Computed values

We ran r²SCAN+SOC on electrons in Cd₂ZnTe₃ (space group Cc) and found that its Seebeck coefficient at 600 K and a carrier concentration of 1e+18 cm⁻³ is -291 μV/K and its Seebeck coefficient at 600 K and a carrier concentration of 1e+19 cm⁻³ is -123 μV/K.
When half-Heusler MgCuBi (space group F-43m) is calculated with PBEsol+SOC, the highest phonon energy ħω_max is 29 meV.
When holes in alpha-strontium aluminate is calculated with HSE06+SOC (remark: The holes are so heavy that they may hop rather than move in bands, which the calculation assumes), the Seebeck coefficient at 600 K and a carrier concentration of 1e+18 cm⁻³ is 774 μV/K, the Seebeck coefficient at 600 K and a carrier concentration of 1e+19 cm⁻³ is 576 μV/K, the Seebeck coefficient at 600 K and a carrier concentration of 1e+20 cm⁻³ is 378 μV/K and the Seebeck coefficient at 600 K and a carrier concentration of 1e+21 cm⁻³ is 187 μV/K.
We ran DFT (r2SCAN) on Nb₂CAs MAX phase and found that its centroid of the Nb-projected phonon DOS is 195 cm-1, its centroid of the C-projected phonon DOS is 547 cm-1 and its centroid of the As-projected phonon DOS is 203 cm-1.
When Cu₂InGaS₄ (space group I-4) is calculated with DFT (r2SCAN), the elastic modulus c11 is 104 GPa, the elastic modulus c12 is 64.9 GPa, the elastic modulus c13 is 67.0 GPa, the elastic modulus c33 is 107 GPa, the elastic modulus c44 is 45.1 GPa and the elastic modulus c66 is 44.5 GPa.
We ran HSE06+SOC on electrons in K3As (space group P63/mmc) and found that its Seebeck coefficient at 600 K and a carrier concentration of 1e+18 cm⁻³ is -351 μV/K, its Seebeck coefficient at 600 K and a carrier concentration of 1e+19 cm⁻³ is -171 μV/K and its Seebeck coefficient at 600 K and a carrier concentration of 1e+20 cm⁻³ is -57 μV/K.
We ran hybrid DFT (HSE06) on holes in NdPdAs (space group P6₃/mmc) and found that its Seebeck coefficient at 900 K and a carrier concentration of 1e+18 cm⁻³ is -12 μV/K, its Seebeck coefficient at 900 K and a carrier concentration of 1e+19 cm⁻³ is -12 μV/K, its Seebeck coefficient at 900 K and a carrier concentration of 1e+20 cm⁻³ is -8 μV/K and its Seebeck coefficient at 900 K and a carrier concentration of 1e+21 cm⁻³ is 27 μV/K.
We ran DFT (r2SCAN) on SrCu₆P₂ (space group P4/mmm) and found that its avg. on-site spring constant k of Sr is 59 N/m, its avg. on-site spring constant k of Cu is 102 N/m and its avg. on-site spring constant k of P is 137 N/m.
When Zn2GeS4 (space group I-42m) is calculated with DFT (r2SCAN), the wavenumber of the highest-lying longitudinal polar phonon is 412 cm-1.
When ZrTiO4 (space group P2/c) is calculated with DFT (r2SCAN), the wavenumber of the highest-lying longitudinal polar phonon is 829 cm-1.
We ran r²SCAN+rVV10 and r²SCAN on MgHgTe2 (space group Pmn21) and found that its highest electromechanical coupling k² in the thickness-shear mode is 0.9 %, its largest thin-film piezoelectric coefficient e_31,f is 0.20 C m⁻² and its maximum piezoelectric energy-harvesting figure of merit (FOM) is 0.37 GPa.
When columbite cobalt niobate is calculated with r²SCAN+U, the u_rms(O) along a at 298 K is 0.079 Å, the root mean square displacement (RMSD) of O along the crystallographic b axis at 298 K is 0.079 Å and the r.m.s. amplitude of thermal vibration of O along the c-axis at T = 298 K is 0.075 Å.
When Cu6Zn (space group R-3) is calculated with DFT (r2SCAN), the temperature coefficient of resistance (TCR) at room temperature is 0.36 % per K, the electrical resistivity at 77 K is 0.36 uOhm cm, the electrical resistivity ρ at room temperature of a 8 nm wire oriented along the most favourable of the three axes is 9.9 uOhm cm, the current-weighted MFP at room temperature is 30 nm, the Drude lifetime τ_D at room temperature is 25 fs and the electronic thermal conductivity κ_e at room temperature estimated using the Wiedemann-Franz law is 320 W/m·K.
When δ-Y2S3 (space group P21/m) (at 300 K) is calculated with DFT (r2SCAN), the median mean free path of heat carriers is 43 nm, the median group velocity of heat-carrying phonons is 2.7 km/s and the median τ_ph (heat carriers) is 14 ps.
When manganocolumbite (manganese niobate) is calculated with r²SCAN+U, the avg. on-site spring constant k of Mn is 130 N/m, the avg. on-site spring constant k of Nb is 515 N/m and the avg. on-site spring constant k of O is 219 N/m.
When RbLaMo₂O₈ (space group P4/nnc) is calculated with DFT (r2SCAN), the maximum phonon frequency is 937 cm-1, the DOS-weighted average phonon frequency ω_av is 347 cm-1, the Debye temperature from the mean lattice vibrational frequency is 665 K, the maximum phonon gap is 395 cm-1, the zero-point energy is 64.5 meV per atom and the specific heat capacity at constant volume c_V (T = 298 K) is 0.423 kJ/(kg K).